Calculated properties

Task: estimate the transition-state theory on rev-vdW-DF2//r2SCAN+rVV10 result for the reaction [C2H2N3]* + Hf(NMe2)4 → NMe2* + [C2H2N3]Hf(NMe2)3 (Hf(NMe2)4 = tetrakis(dimethylamido)hafnium) at a full inhibitor layer of 1,2,4-triazole (bound by triazole + OH* → C2H2N3* + H2O; 3.4 per nm²), less one molecule per cell, on non-crystalline SiO$_2$ with 4.1 surface OH groups per square nanometer (1.45 nm² cell, gas at 10 Pa) (remark: not checked against measurements; one patch of a glass that a learned potential made; the slab has a lower form; with estimated vibrations).
Answer: log10(r$_{net}$ / s⁻¹) per site at 150 °C, competing reactions neglected -0.3, log10(r$_{net}$ / s⁻¹) per site at 250 °C, competing reactions neglected -1.3 and log10(r$_{net}$ / s⁻¹) per site at 350 °C, competing reactions neglected -1.9

Q: What does transition-state theory on ωB97M-V//r2SCAN+rVV10 give for the reaction BuNH2 → C4H10N* + H* (by N-H scission; BuNH2 = butylamine) on non-crystalline Al$_2$O$_3$ with 7.2 surface OH groups per square nanometer (1.11 nm² cell, gas at 10 Pa) (remark: r2SCAN+rVV10 missed its lab check on sticking probabilities; one patch of a glass that a learned potential made; the slab has a lower form; with estimated vibrations)?
A: The log10 of the forward rate constant from the adsorbed state (s⁻¹) at 250 °C is -0.3.

Q: What does HSE06 ΔSCF on r2SCAN+rVV10 geometries give for an O atom (bonded to H and C, and to In of the surface) of intact adsorbed MeOH on clean (110)-oriented InP surface (coverage 0.68 per nm²) (remark: not checked against measurements)?
A: The O 1s CLS (ref. O bonded to H and C in MeOH gas) is -0.82 eV.

Task: estimate the ωB97M-V/SMD//B3LYP-D4 result for aqueous Si–C hydrolysis by H2O in SiC or SiCO modeled as a Si(OH)$_3$-CH$_2$SiH$_3$ cluster (1 further explicit water, in pure water, direct path with no adduct) (remark: this method missed its lab check; the change with temperature is unreliable).
Answer: overall free-energy barrier ΔG‡ (80 °C, largest climb from the reactants or any earlier minimum) 203.7 kJ/mol, per-bond log10 TST rate (rate in s⁻¹) in water alone at T = 80 °C -17.3, overall free-energy barrier ΔG‡ (160 °C, largest climb from the reactants or any earlier minimum) 215.3 kJ/mol and per-bond log10 TST rate (rate in s⁻¹) in water alone at T = 160 °C -13.0